MnFeSi (P3m1, no. 156), neutral antisite Mn on the Fe sublattice (next to 2 Mn and 6 Si), 36-atom cell
functional: optPBE-vdW
remark: not the ground state; doubtful: the moment doesn't fit the electron count, so bands are partly filled on this k-mesh
calculated gap between filled and empty levels: 0.000 eV

Al3GaSb3As (R3m, no. 160), Pb on the Ga site, 1 in 4
functional: optB88-vdW
calculated gap between filled and empty levels: 0.000 eV

Mg2InCr3S8 (R-3m, no. 166), Ni on the Cr site, 1 in 6
functional: r2SCAN+rVV10
remark: not the ground state
calculated gap between filled and empty levels: 0.135 eV

SrSnO3 (Imma), V substituting for Sn, 1 in 6
functional: HSE06 hybrid DFT
calculated gap between filled and empty levels: 2.959 eV
net spin moment of the cell: 1 μB
largest spin moment on one atom: 0.855 μB